| crystal | symmetry | system | method | remark | result |
|---|---|---|---|---|---|
| In-Zn-O in the amorphous phase (In:Zn at. ratio 1:2) | - | O atom (bonded to 1 In and 3 Zn; 2.39 Å from the defect) at an O vacancy holding one H (charge -1; as H on metal; the missing O was bonded to 2 In and 2 Zn; nearest metals In at 1.9 Å, Zn at 2.1 Å, Zn at 2.1 Å, In at 2.2 Å and Zn at 3.5 Å) | HSE06 on r2SCAN geometries | such values missed their lab check; a learned potential made the glass; it may ionize in a larger cell; metals trap two of the electrons, and in HSE06 such forms are almost never as stable as charge +1 | electric quadrupole coupling constant C_Q of the O-17 nucleus -2.38 MHz |
| low quartz (silicon dioxide) | - | nearest-neighbor Hf_Si–Sn_Si pair, charge -1, spin 1/2, about C1 symmetry, nucleus: Hf with 4 O at 1.87 to 1.94 Å, part of the defect, 3.49 Å from the atom with the most spin | hybrid DFT (HSE06) | a lower, rearranged state exists; the isotropic part lacks core polarization | isotropic hyperfine coupling constant of ¹⁷⁷Hf 7.10 MHz; ¹⁷⁷Hf anisotropic hyperfine parameter b (A∥ = a + 2b) 0.23 MHz |
| zincblende gallium antimonide | F-43m | nearest-neighbor Si_Sb–H_i pair, charge 0, C3v symmetry, local vibrational mode: the 4th highest of 4 | DFT (r2SCAN) | - | harmonic vibrational frequency shift on substituting ³⁰Si for the defect's ²⁸Si -8.1 cm⁻¹ |
| bare GaN(10-10) | - | ordered monolayer of the sulfonic acid C18H38O3S (R-SO3H → RSO3* + H*, R = octadecyl, H* on a surface anion), 2.43 molecules per nm², 2 per cell | optB88-vdW on rev-vdW-DF2 geometries | this kind of calculation missed its lab check; such changes were mostly too negative | surface-dipole contribution to the work function change on coating (vacuum-level step, no band bending) -0.44 eV |